{"formula": "Ag₁₂Sr", "sg": "I4/mmm, tetragonal", "xc": "r²SCAN", "bulk modulus [GPa]": 83}
{"formula": "Al₇Au₂Ba₃", "sg": "R3̄m, rhombohedral", "xc": "r²SCAN", "permittivity at 633 nm (ε1)": -6.1, "permittivity at 633 nm (ε2)": 19}